At the HSE06 hybrid DFT level, cubic K2GeF6 shows a theoretical bandgap of 8.73 eV.
At the r2SCAN meta-GGA level, Ni3AgAl4 in P4/mmm shows a V/N of 12.8 Å^3/atom.
According to HSE06 hybrid DFT, the S_Se defect in ZrGaSe in P4/nmm, tetragonal (1-in-8 replacement) has a substitutional energy of -0.31 eV.
At the r2SCAN meta-GGA level, the neutral V_Sb defect in Ca2Pd3Sb2 in C2/m, monoclinic (periodic cell with 28 atoms) shows an average displacement of first-nearest-neighbor atoms away from the defect site of -0.052 angstrom and a largest atomic shift in the host crystal of 0.364 angstrom.
According to r²SCAN+rVV10, the Pt3AgCu8(001) surface in C2/m, monoclinic (12.8 Å slab) (remark: doubtful: the cells may differ in a second way, such as a distortion that only some of them made, so their differences needn't come from the stated change) has an E_vac − E_F of 4.93 eV.
According to SOGGA11, the Ag_Sr defect (4-fold site) in SrHfO3 in Cmcm, orthorhombic (1-in-8 replacement) has a M_tot per cell of 0.996 Bohr magnetons and a max. atomic spin moment m_s of 0.254 Bohr magnetons.
According to HISS, the HfNb2Ga2(100) surface in P4/mbm, tetragonal (17.5 Å slab) has an E_vac − E_F of 4.01 eV.
According to r²SCAN+rVV10, Sc2IrCo in Fm-3m, cubic has a D(E) averaged from about 0.4 eV below to about 0.4 eV above E_F of 0.376 states/eV per atom, a spin polarization near E_F of -5.46 % and a max. atomic spin moment m_s of 1.256 Bohr magnetons.
At the r2SCAN meta-GGA level, the Rh2Pt(0001) surface in P-3m1, trigonal (19.9 Å slab) shows an average nearest-neighbour interatomic distance of 2.688 angstrom, a film thickness (nucleus to nucleus) of 17.72 angstrom and a shortest nearest-neighbor distance of 2.654 angstrom.
According to r2SCAN meta-GGA, the TiPdNiAl(110) surface in F-43m, cubic (6.4 Å slab) has a surface energy of 1.70 J m⁻².
According to HSE06 hybrid DFT, a (11-20) film of PtAg3 (~8 Å thick ({110} of the parent cubic lattice), outermost Ag replaced by Cu) has a theoretical bandgap of 0.00 eV.
At the HSE06 hybrid DFT level, the AuSnAs(100) surface in C2, monoclinic (13.3 Å slab) (remark: doubtful) shows an E_vac − E_F of 4.99 eV.
At the r²SCAN-L level, Ni4Cu5 in I4/mmm (remark: doubtful: it includes the strain energy of another functional's geometry) shows an E_f of 0.03 eV per atom.
At the r²SCAN+D3(BJ)-ATM level, the neutral V_Cd defect (site 2 of 4) in Cd4Hg3S6Se in R3m, rhombohedral (periodic cell with 42 atoms) (remark: doubtful: the moment doesn't fit the electron count, so bands are partly filled on this k-mesh) shows a theoretical largest energy gap near the Fermi level of 0.299 eV and a theoretical HOMO-LUMO energy gap ΔE_HL of 0.000 eV.
According to optB88-vdW, the Ca4AuSnN2(010) surface in Amm2, orthorhombic (7.0 Å slab) has a D(E) averaged from about 0.2 eV below to about 0.2 eV above E_F of 0.423 states/eV per atom.
At the DFT (PBEsol) level, TiAg2Al in P4/mmm, tetragonal shows a D(E) averaged from about 0.2 eV below to about 0.2 eV above E_F of 0.625 states/eV per atom, an average Fermi velocity of 5.051 10⁵ m/s, a spin polarization near E_F of 3.07 % and a max. atomic spin moment m_s of 0.739 Bohr magnetons.
According to r2SCAN meta-GGA, the HfZrO4(110) surface in I4_1/amd, tetragonal (7.1 Å slab) has a valence band maximum below the vacuum level of 5.48 eV.
According to r²SCAN+SOC, In3Sn in Pm-3m, cubic (remark: doubtful) has a D(E) averaged from about 0.2 eV below to about 0.2 eV above E_F of 0.377 states/eV per atom and an average Fermi velocity of 12.02 10⁵ m/s.
At the DFT-LDA level, TiNbWAl5 in P4/mmm shows a D(E) averaged from about 0.4 eV below to about 0.4 eV above E_F of 0.594 states/eV per atom.
At the HSE06 hybrid DFT level, the (110) surface of CmO2 in Fm-3m (9.5 Å film) (remark: doubtful) shows a D(E) averaged from about 0.2 eV below to about 0.2 eV above E_F of 0.117 states/eV per atom and a spin polarization near E_F of 100 %.
According to HSE06 hybrid DFT, SrMo15 in R-3m, rhombohedral (two solute atoms far from each other) has a D(E) averaged from about 0.4 eV below to about 0.4 eV above E_F of 0.509 states/eV per atom.
According to r2SCAN meta-GGA, FrLiMgTe2 in I-4m2, tetragonal has an average electron effective mass of 0.21 mₑ.
According to DFT-LDA, the (001) surface of CaMgGe in Pnma (4.1 Å film) has a theoretical bandgap of 0.47 eV.
At the SCAN level, Na2MnBr2Cl2 in Pmm2, orthorhombic (remark: doubtful) shows a harmonic average of the effective mass of holes over crystal directions of 1.915 mₑ.